{"compound": "AgF3Li2", "space_group": "Immm", "method": "PBEsol", "remark": "without LO-TO splitting", "highest Γ-point phonon frequency [1/cm]": 429}
{"compound": "AuSCl", "space_group": "P-1", "method": "optPBE-vdW", "remark": "without LO-TO splitting", "highest Γ-point phonon frequency [1/cm]": 401}